First-principles data

Q: What does DFT (LDA) give for Si-doped, O-deficient polar orthorhombic Pca2_1 HfO$_{2}$ with Si on 6.25% of cation sites and uncompensated vacancies on 3.12% of O sites (stress-free, one Hf$_{30}$Si$_{2}$O$_{62}$ SQS, monodomain, 1 = long axis, 3 = polarization direction with fluorite as the nonpolar reference) (remark: not checked against measurements)?
A: The e33 is -1.70 C m⁻², the e31 is -0.93 C m⁻², the e32 is -1.00 C m⁻², the e15 is -0.08 C m⁻² and the e24 is 0.86 C m⁻².

Task: estimate the DFT-PBEsol result for the band of the Ge-O stretch of O bonded to Ge and Hf (mixed with the Hf-O stretch of O bonded to Ge and Hf; one mode per cell) at the reacting site after the step O-H* + HfCl4 → O-HfCl3* + HCl on Ge(100)-(2×1) surface made up of H–Ge–Ge–OH dimers with all OH groups on one side of the row (1.3 nm² surface cell) (remark: the product may have lower forms).
Answer: mean internuclear distance r of the bonds taking part in the stretch 1.808 Å

Task: estimate the HISS result for a vacancy of Si in Si2N2O (Cmc21) (net spin 1 μB at charge +1 and 0 μB at charge 0) (remark: this method missed its lab check).
Answer: charge-state transition level (+1/0) referenced to the VBM 1.71 eV and charge-state transition level (+1/0) under the CBM 5.72 eV

Q: What does scalar-relativistic CCSD(T) give for the Zn + Lu system (two neutral atoms in free space) (head-on approach along the lowest potential curve found, at the stated c.m. energy) (remark: not checked against measurements)?
A: The closest-approach distance at 1 eV is 2.257 Å, the closest-approach distance at 10 eV is 1.675 Å, the closest-approach distance at 30 eV is 1.377 Å and the closest-approach distance at 100 eV is 1.095 Å.